Relaxed structures from a DFT study of an O vacancy near the interface of amorphous HfO2 on amorphous Al2O3

They can include metastable forms and reference structures, such as a clean host or a free molecule. Learned potentials proposed many of the starting structures, and made any amorphous part.

A periodic cell (Al52Hf40O157, charge +1, net moment 1 μB), relaxed in r2SCAN:
249
Lattice="11 0 0 0 11 0 0 0 23.3476" pbc="T T T"
Al 3.267 7.153 0.037
O 0.72 4.509 0.134
Hf 0.017 6.548 0.205
Hf 4.669 2.293 0.436
Hf 1.137 9.482 0.377
O 9.648 3.071 0.504
O 3.72 5.447 0.534
O 2.376 0.149 0.579
O 7.06 7.247 0.619
Hf 8.145 1.829 0.817
Hf 4.453 9.984 0.985
O 10.018 8.241 1.115
Hf 8.018 8.934 1.081
O 1.677 7.566 1.211
O 4.371 7.837 1.341
O 8.546 10.962 1.475
O 7.47 4.963 1.57
O 0.946 1.934 1.686
Hf 5.328 5.845 1.844
O 6.269 9.823 1.779
O 4.388 1.156 2.019
O 5.038 3.767 1.961
O 10.193 5.7 2.03
Hf 0.018 3.773 2.105
O 0.852 9.768 2.402
O 7.047 1.76 2.639
O 3.407 9.937 2.703
Hf 2.342 0.744 2.762
O 1.617 4.356 3.017
Hf 2.816 8.013 3.124
Hf 10.587 8.197 3.108
O 8.393 8.979 3.158
Hf 8.367 5.258 3.329
O 3.824 6.285 3.289
Hf 7.302 10.849 3.362
O 9.498 3.474 3.49
O 6.568 6.441 3.465
Hf 5.266 2.66 3.651
O 1.123 7.094 3.814
O 3.439 1.885 4.128
O 9.371 6.921 4.219
O 7.027 3.937 4.329
O 8.919 0.486 4.441
O 1.251 0.834 4.448
Hf 2.563 5.11 4.517
O 4.474 4.279 4.632
Hf 7.411 7.89 4.748
O 6.25 9.666 4.667
Hf 8.37 2.461 4.958
O 3.162 8.446 5.031
O 10.743 9.069 4.964
O 6.429 1.494 5.117
Hf 10.715 0.032 5.416
O 1.899 3.501 5.583
O 7.74 5.98 5.742
Hf 5.734 5.454 5.775
O 5.665 7.471 5.861
O 4.14 0.235 5.97
Hf 10.76 7.166 6.044
Hf 2.559 1.575 6.074
O 10.222 1.99 6.105
O 10.233 5.114 6.13
O 1.563 6.062 6.137
Hf 4.615 9.242 6.057
O 8.428 8.652 6.23
O 1.355 0.009 6.797
O 8.171 3.219 6.785
O 4.482 2.864 7.027
O 3.993 5.602 6.951
Hf 5.589 1.201 7.083
Hf 0.778 4.191 7.106
O 9.851 10.634 7.33
Hf 8.542 5.134 7.441
O 1.009 8.217 7.372
O 7.636 0.91 7.624
Hf 7.893 9.884 7.591
O 5.878 10.111 7.582
O 6.442 4.947 7.653
O 1.62 2.42 7.836
Hf 2.687 6.989 7.821
O 9.682 6.984 7.782
Hf 9.409 1.832 7.973
O 3.739 8.75 7.968
Hf 0.601 9.953 8.342
O 10.136 3.776 8.405
O 3.841 0.836 8.453
O 1.524 5.409 8.534
Hf 4.825 4.203 8.583
O 8.398 9.212 9.348
O 10.683 0.809 9.379
O 8.471 5.548 9.483
O 4.134 5.983 9.457
Hf 2.345 1.723 9.638
Hf 4.264 10.189 9.583
O 2.033 10.413 9.695
O 8.398 2.51 9.777
O 3.242 3.562 9.812
Hf 9.465 7.364 9.81
O 10.996 8.726 9.943
O 6.087 0.117 10.134
O 2.255 7.355 10.053
O 5.741 8.622 10.121
Hf 2.183 5.248 10.428
O 5.869 3.908 10.543
Hf 9.631 4.132 10.478
Hf 6.653 1.989 10.582
O 0.804 3.775 10.551
O 3.74 1.032 11.007
O 10.57 6.06 10.991
Hf 4.483 7.265 10.959
Hf 7.256 9.613 11.021
Hf 10.278 0.687 11.336
O 3.593 9.093 11.3
Hf 1.524 8.899 11.382
O 1.288 1.407 11.528
O 8.387 7.89 11.455
O 8.212 0.46 11.619
O 10.1 2.619 11.921
O 8.27 4.458 11.991
Al 6.526 4.757 11.964
O 6.145 6.507 11.965
O 3.255 5.96 12.079
Al 0.831 3.099 12.194
O 10.956 10.035 12.212
Al 2.843 1.122 12.566
O 6.551 2.18 12.611
Al 10.762 6.26 12.764
O 1.137 7.426 12.838
Al 7.5 7.342 12.942
O 6.885 9.139 12.967
O 0.604 4.707 13.067
O 2.126 10.471 13.22
Al 8.183 1.419 13.304
O 2.253 2.846 13.274
O 9.083 6.339 13.522
O 4.298 0.64 13.573
O 9.852 0.752 13.653
Al 2.775 6.625 13.678
O 6.577 4.621 13.776
Al 8.365 4.588 13.938
Al 0.373 10.681 13.947
O 3.576 8.219 13.971
Al 5.648 1.609 14.06
Al 3.615 10.045 14.233
O 8.703 2.868 14.254
O 7.047 0.538 14.439
O 4.38 5.902 14.502
Al 1.544 4.053 14.639
Al 6.853 9.78 14.631
O 6.771 7.301 14.695
O 0.85 1.208 14.935
Al 10.236 2.129 14.957
Al 4.928 7.568 15.021
Al 5.406 4.633 15.088
O 1.934 5.817 15.056
O 10.817 9.641 15.246
O 5.25 2.824 15.309
O 5.211 9.525 15.263
O 10.873 3.801 15.364
O 8.213 9.201 15.599
O 3.093 10.822 15.745
O 8.414 5.201 15.764
Al 8.192 7.322 15.879
Al 2.225 1.352 16.021
O 2.453 3.197 15.95
O 9.963 7.078 16.191
O 9.6 1.205 16.313
Al 10.237 5.18 16.42
Al 9.307 10.406 16.374
Al 0.039 8.444 16.523
O 4.323 7.395 16.674
O 5.849 4.893 16.848
Al 2.245 6.248 16.802
Al 4.351 10.323 16.987
Al 5.497 2.423 17.096
O 1.62 7.92 17.141
O 5.29 0.755 17.287
O 7.239 2.855 17.326
Al 7.634 4.659 17.307
O 0.704 5.514 17.35
O 7.35 7.187 17.472
Al 8.478 1.647 17.567
O 7.998 10.966 17.621
O 2.477 1.558 17.732
O 10.317 9.675 17.654
Al 2.543 3.393 17.76
Al 5.611 7.652 17.821
O 9.567 4.374 17.916
O 3.187 5.191 17.878
O 5.519 9.369 18.034
O 2.955 10.082 18.179
O 4.405 3.179 18.378
Al 4.904 4.992 18.428
Al 2.124 8.664 18.673
Al 6.868 10.252 18.723
O 1.167 3.548 18.931
Al 0.147 5.044 19.021
O 9.098 2.055 19.134
O 7.6 5.126 19.05
Al 2.675 0.513 19.234
O 5.32 6.593 19.169
Al 10.686 10.377 19.244
Al 7.989 6.968 19.27
O 0.844 0.642 19.54
O 9.713 6.883 19.497
O 7.627 8.851 19.522
Al 8.8 3.843 19.576
O 0.685 8.992 19.668
O 3.054 7.918 19.937
O 1.105 6.254 19.958
O 6.689 0.434 20.108
Al 0.994 2.313 20.188
O 2.747 2 20.271
O 5.344 4.441 20.254
Al 3.971 3.22 20.373
Al 10.995 7.563 20.438
O 9.441 10.784 20.4
Al 8.253 1.286 20.544
O 10.257 4.228 20.527
O 3.752 10.643 20.539
Al 2.675 6.313 20.78
O 7.841 3.059 20.885
Al 5.694 6.093 20.984
O 7.25 6.965 21.016
O 2.971 4.534 21.124
Al 7.216 8.706 21.228
Al 3.947 8.892 21.155
Al 5.255 0.311 21.259
O 5.053 2.251 21.419
Al 6.369 3.49 21.647
O 5.634 9.376 21.553
O 4.296 6.972 21.727
O 0.459 2.406 21.901
Al 9.519 10.621 22.146
O 0.043 8.095 22.153
O 8.457 1.009 22.32
Al 10.344 3.86 22.329
O 6.342 5.093 22.42
O 1.91 6.353 22.426
O 8.361 9.303 22.438
O 9.407 5.528 22.715
O 3.06 8.96 22.796
Al 2.483 4.559 22.896
O 0.049 10.956 22.918
O 5.103 0.395 23.038
O 2.794 2.792 23.24
Al 1.308 1.539 23.291
O 6.601 2.716 23.308
Al 7.737 5.73 23.313

A periodic cell (Al52Hf40O157), relaxed in r2SCAN:
249
Lattice="11 0 0 0 11 0 0 0 23.3476" pbc="T T T"
Al 3.308 7.174 0.027
O 0.766 4.53 0.143
Hf 0.054 6.571 0.225
Hf 1.193 9.513 0.365
Hf 4.705 2.308 0.455
O 9.687 3.086 0.504
O 3.76 5.465 0.531
O 2.424 0.176 0.557
O 7.127 7.283 0.596
Hf 8.182 1.857 0.822
Hf 4.508 9.998 0.983
O 10.063 8.253 1.135
Hf 8.071 8.959 1.091
O 1.743 7.609 1.171
O 4.424 7.84 1.335
O 7.479 4.986 1.547
O 8.598 10.991 1.466
O 1.005 1.956 1.691
O 6.314 9.839 1.803
Hf 5.347 5.839 1.864
O 4.42 1.169 2.029
O 5.065 3.776 1.975
O 10.205 5.681 2.005
Hf 0.094 3.795 2.138
O 0.881 9.839 2.375
O 7.075 1.778 2.64
O 3.44 9.949 2.672
Hf 2.37 0.751 2.783
O 1.644 4.411 3.079
Hf 2.884 8.014 3.103
Hf 10.655 8.292 3.139
O 8.439 9.024 3.167
Hf 8.419 5.271 3.28
O 3.896 6.29 3.328
Hf 7.364 10.883 3.38
O 9.546 3.489 3.484
O 6.617 6.479 3.47
Hf 5.285 2.653 3.681
O 1.177 7.156 3.714
O 3.473 1.871 4.153
O 9.394 6.935 4.193
O 7.097 3.991 4.313
O 8.957 0.559 4.466
O 1.274 0.862 4.461
O 4.512 4.249 4.65
Hf 2.598 5.177 4.632
Hf 7.434 7.93 4.744
O 6.38 9.752 4.758
Hf 8.386 2.527 4.988
O 3.165 8.519 4.994
O 10.759 9.136 4.96
O 6.46 1.568 5.16
Hf 10.754 0.087 5.439
O 1.932 3.519 5.612
Hf 5.676 5.555 5.73
O 7.697 6.066 5.829
O 5.722 7.593 5.861
O 4.181 0.247 5.983
O 10.03 5.053 6.127
O 1.294 6.053 6.072
Hf 10.487 7.154 6.077
Hf 4.573 9.263 6.122
Hf 2.633 1.605 6.158
O 10.246 2.073 6.157
O 8.58 8.576 6.234
O 3.778 5.934 6.474
O 1.359 0.013 6.832
O 8.086 3.167 6.858
Hf 0.645 4.147 7.026
O 4.366 2.805 7.051
Hf 5.631 1.205 7.16
O 0.868 8.206 7.329
O 9.835 10.651 7.339
Hf 8.389 5.087 7.487
Hf 7.881 9.839 7.549
O 6.234 4.947 7.581
O 5.87 10.108 7.634
O 7.654 0.85 7.688
Hf 2.528 6.998 7.685
O 1.541 2.423 7.845
O 9.599 6.881 7.86
O 3.652 8.732 7.941
Hf 9.4 1.821 8.013
Hf 0.556 9.926 8.329
O 3.701 0.758 8.424
O 10.075 3.787 8.439
O 1.554 5.306 8.422
Hf 4.889 3.904 8.71
O 8.338 9.189 9.322
O 10.732 0.815 9.392
O 4.148 5.845 9.387
O 8.347 5.502 9.533
Hf 2.227 1.631 9.604
Hf 4.207 10.186 9.639
O 1.958 10.336 9.729
O 8.426 2.465 9.815
O 3.203 3.433 9.825
Hf 9.38 7.328 9.844
O 10.928 8.679 9.924
O 2.205 7.278 9.951
O 5.708 8.592 10.106
O 6.021 0.082 10.203
Hf 2.222 5.192 10.316
Hf 6.641 1.967 10.515
Hf 9.603 4.126 10.504
O 0.766 3.819 10.575
O 5.842 3.869 10.639
Hf 4.489 7.171 10.856
O 3.653 0.895 10.984
O 10.475 6.061 11.021
Hf 7.213 9.602 11.025
Hf 1.484 8.817 11.325
O 3.54 8.974 11.274
Hf 10.268 0.665 11.35
O 8.328 7.882 11.474
O 8.221 0.395 11.627
O 1.261 1.414 11.552
O 10.079 2.603 11.926
O 8.268 4.458 12.043
Al 6.52 4.716 12.024
O 3.218 5.949 12.027
O 6.112 6.465 11.973
Al 0.811 3.111 12.201
O 10.968 10.01 12.205
Al 2.818 1.097 12.559
O 6.56 2.174 12.606
Al 10.727 6.246 12.783
O 1.114 7.394 12.832
Al 7.446 7.328 12.952
O 6.825 9.125 12.974
O 0.528 4.686 13.115
O 2.122 10.474 13.248
Al 8.178 1.418 13.29
O 2.239 2.858 13.276
O 4.297 0.639 13.556
O 9.051 6.361 13.559
Al 2.761 6.617 13.64
O 9.857 0.74 13.65
O 6.581 4.606 13.828
Al 0.38 10.667 13.942
Al 5.651 1.606 14.04
Al 8.37 4.578 13.964
O 3.549 8.213 13.998
Al 3.608 10.044 14.238
O 8.709 2.855 14.269
O 7.045 0.531 14.441
O 4.37 5.882 14.483
Al 1.53 4.052 14.644
Al 6.841 9.776 14.631
O 6.748 7.29 14.708
O 0.853 1.2 14.943
Al 10.241 2.117 14.96
O 1.935 5.815 15.046
Al 4.908 7.552 15.013
Al 5.384 4.615 15.106
O 10.82 9.632 15.248
O 5.247 2.798 15.326
O 5.203 9.521 15.279
O 10.878 3.78 15.408
O 8.214 9.19 15.585
O 8.431 5.195 15.781
O 3.119 10.846 15.751
O 2.461 3.203 15.95
Al 8.204 7.305 15.857
Al 2.232 1.362 16.018
O 9.975 7.074 16.2
O 9.61 1.191 16.315
Al 10.256 5.177 16.436
Al 9.309 10.395 16.369
Al 0.049 8.44 16.528
O 4.316 7.366 16.672
Al 2.273 6.255 16.789
O 5.856 4.892 16.852
Al 4.364 10.322 16.988
Al 5.512 2.404 17.11
O 1.633 7.924 17.14
O 5.32 0.736 17.348
O 7.252 2.854 17.333
Al 7.639 4.662 17.314
O 0.73 5.52 17.352
O 7.364 7.184 17.462
Al 8.491 1.642 17.567
O 8.002 10.962 17.612
O 2.495 1.563 17.731
O 10.325 9.676 17.655
Al 2.557 3.398 17.759
Al 5.622 7.636 17.803
O 9.596 4.384 17.935
O 3.203 5.187 17.875
O 5.521 9.349 18.029
O 2.964 10.085 18.176
O 4.421 3.175 18.38
Al 4.915 4.987 18.433
Al 2.137 8.666 18.672
Al 6.856 10.266 18.71
O 1.188 3.551 18.936
Al 0.173 5.048 19.025
O 9.123 2.057 19.127
O 7.621 5.137 19.053
Al 2.698 0.519 19.232
O 5.334 6.591 19.162
Al 10.703 10.383 19.243
Al 8.011 6.988 19.259
O 0.866 0.647 19.54
O 9.733 6.9 19.498
O 7.642 8.871 19.51
Al 8.825 3.85 19.578
O 0.703 8.998 19.668
O 3.078 7.929 19.933
O 1.127 6.263 19.958
O 6.711 0.444 20.104
Al 1.017 2.318 20.194
O 5.362 4.445 20.249
O 2.769 2.002 20.273
Al 3.992 3.224 20.378
Al 0.015 7.57 20.446
O 9.464 10.795 20.402
Al 8.274 1.293 20.541
O 10.281 4.231 20.535
O 3.79 10.655 20.528
Al 2.701 6.324 20.775
O 7.853 3.062 20.866
Al 5.727 6.102 20.971
O 7.276 6.986 21.002
O 2.996 4.544 21.117
Al 3.987 8.902 21.144
Al 7.254 8.728 21.224
Al 5.285 0.326 21.263
O 5.08 2.259 21.417
O 5.669 9.391 21.55
Al 6.394 3.499 21.646
O 4.332 6.982 21.714
O 0.501 2.427 21.908
O 0.071 8.105 22.155
Al 9.551 10.647 22.151
O 8.487 1.034 22.317
Al 10.386 3.881 22.346
O 6.386 5.109 22.397
O 1.949 6.367 22.42
O 8.396 9.327 22.438
O 9.448 5.551 22.708
O 3.119 8.982 22.783
Al 2.519 4.58 22.894
O 0.088 10.975 22.905
O 5.156 0.413 23.043
O 2.839 2.816 23.237
Al 1.358 1.565 23.295
O 6.63 2.737 23.307
Al 7.773 5.759 23.295

A periodic cell (Al52Hf40O157, charge +2), relaxed in r2SCAN:
249
Lattice="11 0 0 0 11 0 0 0 23.3476" pbc="T T T"
Al 3.251 7.129 0.024
O 0.694 4.496 0.125
Hf 0.001 6.531 0.18
Hf 4.638 2.295 0.423
Hf 1.095 9.452 0.361
O 9.617 3.077 0.504
O 3.696 5.426 0.523
O 2.334 0.131 0.554
O 7.037 7.236 0.621
Hf 8.111 1.83 0.808
Hf 4.428 9.972 0.944
O 10.003 8.232 1.096
Hf 8 8.923 1.081
O 1.638 7.529 1.231
O 4.343 7.815 1.332
O 8.507 10.963 1.485
O 7.468 4.945 1.565
O 0.896 1.923 1.65
O 6.238 9.81 1.742
Hf 5.324 5.848 1.814
O 4.33 1.159 1.999
O 5.005 3.774 1.969
Hf 10.982 3.765 2.091
O 10.219 5.745 2.052
O 0.846 9.714 2.399
O 6.977 1.757 2.597
Hf 2.26 0.688 2.692
O 3.39 9.919 2.655
O 1.603 4.309 2.984
Hf 2.801 8 3.083
Hf 10.57 8.062 3.073
O 8.359 8.965 3.15
O 3.805 6.266 3.282
Hf 7.245 10.853 3.317
Hf 8.313 5.25 3.352
O 6.547 6.445 3.414
O 9.466 3.476 3.51
Hf 5.201 2.65 3.621
O 1.136 7.026 3.877
O 3.348 1.832 4.086
O 9.334 6.905 4.217
O 1.083 0.816 4.349
O 6.962 3.913 4.328
O 8.838 0.488 4.43
Hf 2.532 5.101 4.471
O 6.16 9.65 4.597
O 4.414 4.231 4.712
Hf 7.375 7.865 4.72
O 10.719 8.995 4.944
O 6.375 1.465 5.05
Hf 8.341 2.466 4.969
O 3.127 8.536 4.974
Hf 10.586 10.95 5.387
O 1.84 3.506 5.579
O 7.748 5.921 5.667
O 5.597 7.408 5.8
Hf 2.334 1.512 5.889
Hf 5.76 5.368 5.857
Hf 4.622 9.241 5.962
O 4.019 0.305 6.077
O 10.16 1.939 6.115
Hf 10.931 7.189 6.06
O 10.365 5.159 6.2
O 1.714 6.081 6.189
O 8.268 8.723 6.22
O 1.256 10.971 6.69
O 8.174 3.305 6.783
Hf 5.598 1.233 6.995
O 4.06 5.593 7.114
Hf 0.875 4.2 7.205
O 5.184 3.133 7.264
O 9.817 10.615 7.334
Hf 8.625 5.217 7.437
O 1.075 8.265 7.421
O 7.587 0.938 7.596
Hf 7.882 9.896 7.646
O 5.85 10.119 7.572
O 9.707 7.091 7.747
O 1.791 2.379 7.824
O 6.585 5.32 7.797
Hf 2.742 7.014 7.883
O 3.786 8.765 7.909
Hf 9.359 1.851 7.991
O 10.185 3.734 8.418
Hf 0.644 10.059 8.375
O 4.252 1.06 8.642
O 1.491 5.529 8.602
Hf 4.984 4.521 8.726
O 10.598 0.786 9.386
O 8.469 9.212 9.38
Hf 4.399 10.12 9.379
O 8.627 5.588 9.499
O 4.187 6.237 9.536
O 2.228 10.624 9.503
Hf 2.619 1.86 9.68
O 3.301 3.801 9.737
O 8.312 2.527 9.819
Hf 9.59 7.408 9.81
O 0.091 8.843 9.987
O 5.814 8.611 10.13
O 6.17 0.081 10.159
O 2.26 7.449 10.176
O 0.866 3.778 10.541
Hf 9.662 4.114 10.484
Hf 2.139 5.354 10.509
O 5.939 3.908 10.57
Hf 6.581 1.925 10.772
O 10.706 6.08 10.995
Hf 7.334 9.595 11.045
Hf 4.506 7.392 11.118
O 3.993 1.525 11.167
O 3.66 9.273 11.216
Hf 10.331 0.705 11.357
O 1.416 1.411 11.472
O 8.499 7.884 11.472
Hf 1.593 8.958 11.473
O 8.246 0.482 11.674
O 10.184 2.622 11.939
O 8.328 4.47 12.008
Al 6.589 4.799 11.986
O 6.215 6.541 11.993
O 3.313 5.948 12.113
Al 0.908 3.104 12.182
O 0.005 10.069 12.256
Al 2.949 1.225 12.603
O 6.613 2.167 12.72
Al 10.828 6.279 12.778
O 1.198 7.468 12.877
O 0.705 4.737 13.046
Al 7.597 7.344 12.96
O 6.968 9.134 12.985
O 2.194 10.495 13.215
O 2.276 2.849 13.32
Al 8.242 1.393 13.375
O 9.156 6.332 13.536
O 4.365 0.637 13.612
O 9.908 0.763 13.688
Al 2.837 6.607 13.705
O 6.624 4.627 13.787
O 3.697 8.213 13.843
Al 8.416 4.587 13.962
Al 0.429 10.703 13.984
Al 5.703 1.582 14.164
Al 3.676 10.051 14.23
O 8.748 2.869 14.28
O 7.108 0.514 14.505
O 4.429 5.908 14.516
Al 1.586 4.064 14.655
O 6.831 7.308 14.704
Al 6.903 9.754 14.657
O 0.895 1.216 14.965
Al 10.287 2.141 14.984
Al 4.992 7.573 15.011
Al 5.453 4.639 15.104
O 1.98 5.828 15.075
O 5.283 2.841 15.337
O 10.906 3.828 15.348
O 5.247 9.51 15.251
O 10.86 9.648 15.261
O 8.259 9.194 15.63
O 3.114 10.799 15.745
O 8.439 5.207 15.775
Al 8.226 7.326 15.913
Al 2.271 1.349 16.04
O 2.486 3.201 15.967
O 9.994 7.078 16.203
O 9.639 1.217 16.338
Al 10.26 5.189 16.427
Al 9.338 10.418 16.393
Al 0.063 8.448 16.535
O 4.346 7.415 16.655
Al 2.268 6.253 16.824
O 5.874 4.904 16.864
Al 4.36 10.323 17.002
Al 5.516 2.434 17.123
O 5.302 0.763 17.237
O 1.641 7.922 17.151
O 7.259 2.86 17.34
Al 7.659 4.664 17.32
O 0.728 5.51 17.354
O 7.363 7.191 17.487
Al 8.501 1.656 17.58
O 8.022 10.974 17.635
O 2.507 1.559 17.747
O 10.335 9.671 17.666
Al 2.56 3.398 17.772
Al 5.622 7.66 17.824
O 9.581 4.383 17.92
O 3.211 5.198 17.899
O 5.537 9.381 18.035
O 2.966 10.086 18.187
O 4.421 3.18 18.393
Al 4.928 4.998 18.445
Al 2.13 8.672 18.682
Al 6.894 10.249 18.732
O 1.172 3.547 18.928
Al 0.156 5.042 19.022
O 7.607 5.127 19.062
Al 2.674 0.514 19.247
O 9.107 2.068 19.151
O 5.335 6.605 19.176
Al 7.987 6.969 19.288
Al 10.688 10.378 19.255
O 0.844 0.645 19.532
O 9.71 6.896 19.502
O 7.622 8.846 19.542
Al 8.805 3.852 19.589
O 0.697 9.002 19.683
O 1.105 6.262 19.949
O 3.062 7.912 19.933
O 6.685 0.437 20.104
Al 0.986 2.312 20.181
O 2.739 2 20.283
O 5.343 4.45 20.262
Al 3.966 3.221 20.371
Al 10.997 7.569 20.433
O 9.433 10.789 20.399
Al 8.246 1.294 20.548
O 10.264 4.245 20.528
O 3.745 10.639 20.547
Al 2.671 6.308 20.771
O 7.848 3.072 20.905
Al 5.687 6.097 20.996
O 7.247 6.958 21.036
O 2.963 4.532 21.118
Al 7.201 8.7 21.243
Al 3.937 8.888 21.158
Al 5.248 0.317 21.254
O 5.053 2.251 21.404
Al 6.36 3.496 21.648
O 5.62 9.373 21.577
O 4.284 6.968 21.732
O 0.421 2.393 21.885
Al 9.495 10.618 22.142
O 0.044 8.098 22.152
O 8.428 1 22.322
Al 10.319 3.849 22.321
O 6.316 5.094 22.436
O 1.891 6.342 22.418
O 8.352 9.297 22.442
O 9.388 5.519 22.715
O 3.029 8.938 22.795
Al 2.459 4.544 22.885
O 0.02 10.946 22.919
O 5.077 0.406 23.029
O 2.762 2.775 23.219
Al 1.271 1.524 23.261
O 6.573 2.722 23.305
Al 7.722 5.724 23.314

A periodic cell (Al52Hf40O157, charge +2), relaxed in HSE06:
249
Lattice="11 0 0 0 11 0 0 0 23.3476" pbc="T T T"
Al 3.256 7.138 0.02
O 0.701 4.505 0.123
Hf 0.007 6.538 0.186
Hf 4.658 2.321 0.408
Hf 1.113 9.462 0.355
O 2.341 0.146 0.538
O 9.631 3.072 0.507
O 3.714 5.441 0.52
O 7.047 7.241 0.612
Hf 8.124 1.821 0.787
Hf 4.467 9.976 0.918
O 10.017 8.242 1.107
Hf 8.006 8.93 1.087
O 1.655 7.541 1.216
O 4.36 7.834 1.312
O 8.523 10.963 1.482
O 7.476 4.964 1.561
O 0.925 1.934 1.65
Hf 5.338 5.874 1.822
O 6.258 9.823 1.764
O 4.331 1.199 1.976
O 5.037 3.789 1.96
O 10.225 5.741 2.049
Hf 0.006 3.771 2.083
O 0.891 9.707 2.401
O 6.991 1.751 2.575
O 3.422 9.948 2.612
Hf 2.322 0.715 2.675
O 1.627 4.329 2.97
Hf 2.816 8.055 3.078
Hf 10.582 8.105 3.084
O 8.383 8.979 3.157
Hf 8.345 5.27 3.332
O 3.817 6.322 3.265
Hf 7.301 10.867 3.343
O 6.588 6.468 3.417
O 9.499 3.5 3.507
Hf 5.279 2.677 3.618
O 1.166 7.077 3.886
O 3.481 1.77 4.133
O 9.356 6.924 4.215
O 1.165 0.843 4.335
O 7.018 3.918 4.346
O 8.921 0.519 4.416
Hf 2.568 5.135 4.436
O 4.458 4.289 4.641
O 6.222 9.677 4.647
Hf 7.41 7.872 4.751
O 3.225 8.64 4.944
O 10.758 9.031 4.946
Hf 8.43 2.481 4.989
O 6.487 1.466 5.052
Hf 10.676 10.995 5.387
O 1.919 3.526 5.548
O 7.769 5.94 5.697
O 5.647 7.423 5.836
Hf 2.43 1.542 5.888
Hf 5.8 5.337 5.872
Hf 4.697 9.25 6.015
O 10.271 1.969 6.079
Hf 10.956 7.229 6.061
O 10.383 5.209 6.164
O 1.739 6.093 6.179
O 8.364 8.774 6.202
O 4.109 0.378 6.322
O 1.352 10.98 6.64
O 8.258 3.281 6.825
Hf 5.754 1.324 7.042
O 5.208 3.215 7.059
Hf 0.903 4.251 7.129
O 4.086 5.611 7.101
Hf 8.667 5.224 7.45
O 1.142 8.273 7.406
O 9.959 10.663 7.422
O 7.734 0.94 7.62
Hf 8 9.911 7.665
O 5.959 10.149 7.665
O 1.844 2.429 7.793
O 6.61 5.259 7.82
O 9.748 7.103 7.764
Hf 2.768 7.006 7.906
O 3.847 8.741 7.919
Hf 9.525 1.857 8.013
O 10.266 3.802 8.371
Hf 0.821 10.098 8.363
O 1.54 5.489 8.594
Hf 4.947 4.47 8.662
O 4.816 1.32 8.94
O 2.482 10.858 9.3
O 0.071 0.916 9.372
O 8.51 9.218 9.416
Hf 4.513 10.133 9.374
O 8.69 5.575 9.504
O 4.162 6.157 9.54
Hf 2.188 1.94 9.739
O 3.305 3.716 9.743
Hf 9.652 7.403 9.824
O 8.897 2.261 9.926
O 0.189 8.875 9.943
O 5.814 8.57 10.102
O 2.284 7.414 10.185
O 5.925 3.892 10.52
Hf 9.672 4.051 10.491
Hf 2.16 5.335 10.512
O 0.943 3.637 10.551
O 5.979 10.959 10.644
Hf 5.52 1.877 10.862
O 10.803 6.05 10.977
Hf 4.491 7.397 11.075
Hf 7.385 9.569 11.113
O 3.594 9.275 11.152
Hf 10.225 0.846 11.304
O 3.661 1.602 11.31
O 8.545 7.813 11.486
Hf 1.547 8.92 11.559
O 1.283 1.382 11.663
O 8.317 0.29 11.757
Al 6.601 4.758 11.932
O 8.325 4.457 11.975
O 6.202 6.501 11.96
O 10.199 2.717 12.091
O 3.305 5.943 12.111
O 10.969 10.116 12.169
Al 0.898 3.125 12.283
O 6.438 2.074 12.667
Al 2.734 1.175 12.799
Al 10.812 6.252 12.772
O 1.151 7.459 12.917
O 0.766 4.771 13.041
Al 7.584 7.265 12.95
O 6.966 9.031 13.007
Al 8.119 1.339 13.304
O 2.124 10.408 13.264
O 2.25 2.863 13.415
O 9.151 6.265 13.537
O 4.253 0.621 13.65
O 9.835 0.764 13.674
O 6.6 4.597 13.742
Al 2.834 6.555 13.716
Al 8.386 4.536 13.943
O 3.661 8.175 13.85
Al 0.31 10.679 13.929
Al 5.633 1.537 14.183
O 8.624 2.809 14.26
Al 3.627 9.998 14.273
O 7.032 0.461 14.48
O 4.412 5.874 14.519
Al 1.547 4.057 14.709
O 6.806 7.251 14.716
Al 6.868 9.704 14.651
O 0.857 1.181 14.92
Al 10.202 2.112 14.921
Al 4.97 7.537 15.015
Al 5.457 4.615 15.085
O 1.969 5.805 15.098
O 5.208 9.476 15.239
O 10.786 9.628 15.235
O 5.252 2.825 15.339
O 10.826 3.817 15.289
O 8.21 9.168 15.652
O 8.401 5.174 15.776
O 3.067 10.77 15.776
Al 8.19 7.303 15.92
O 2.399 3.163 16.012
Al 2.189 1.31 16.066
O 9.957 7.06 16.203
O 9.61 1.205 16.318
Al 10.21 5.166 16.418
Al 9.303 10.405 16.378
Al 0.023 8.438 16.519
O 4.337 7.39 16.66
Al 2.222 6.23 16.84
O 5.846 4.869 16.861
Al 4.326 10.323 17.026
Al 5.492 2.432 17.123
O 1.601 7.905 17.15
O 5.27 0.761 17.232
Al 7.627 4.646 17.327
O 0.683 5.479 17.345
O 7.234 2.843 17.358
O 7.34 7.165 17.496
Al 8.487 1.646 17.571
O 10.328 9.681 17.647
O 8.003 10.967 17.631
O 2.466 1.526 17.766
Al 2.531 3.368 17.797
Al 5.606 7.651 17.825
O 9.552 4.358 17.917
O 3.171 5.18 17.906
O 5.52 9.373 18.028
O 2.944 10.067 18.21
O 4.386 3.17 18.394
Al 4.89 4.99 18.433
Al 2.097 8.653 18.681
Al 6.88 10.236 18.726
O 1.145 3.534 18.943
Al 0.127 5.031 19.025
O 9.106 2.043 19.14
O 7.594 5.112 19.066
O 5.306 6.591 19.169
Al 10.672 10.369 19.245
Al 2.655 0.496 19.268
Al 7.973 6.95 19.288
O 9.695 6.869 19.506
O 7.602 8.833 19.535
O 0.832 0.624 19.566
Al 8.79 3.827 19.577
O 0.662 8.981 19.67
O 1.09 6.248 19.947
O 3.034 7.912 19.939
O 6.676 0.419 20.102
Al 0.975 2.3 20.191
O 2.728 1.995 20.284
O 5.327 4.441 20.251
Al 3.951 3.221 20.374
Al 10.979 7.551 20.433
O 9.418 10.766 20.39
Al 8.241 1.273 20.533
O 10.239 4.226 20.53
O 3.746 10.636 20.55
Al 2.659 6.307 20.77
O 7.827 3.041 20.872
Al 5.676 6.089 20.981
O 7.23 6.959 21.026
O 2.958 4.537 21.117
Al 7.192 8.699 21.238
Al 3.931 8.881 21.152
Al 5.247 0.314 21.251
O 5.042 2.255 21.405
Al 6.36 3.493 21.624
O 5.611 9.37 21.587
O 4.279 6.97 21.718
O 0.429 2.399 21.895
O 0.035 8.084 22.148
Al 9.499 10.605 22.133
O 8.444 0.995 22.307
Al 10.324 3.853 22.325
O 6.329 5.089 22.411
O 1.894 6.345 22.418
O 8.342 9.296 22.442
O 9.394 5.519 22.72
O 3.034 8.946 22.787
Al 2.47 4.56 22.885
O 0.021 10.934 22.911
O 5.106 0.422 23.023
O 2.776 2.795 23.217
Al 1.289 1.543 23.262
O 6.593 2.727 23.284
Al 7.724 5.726 23.302
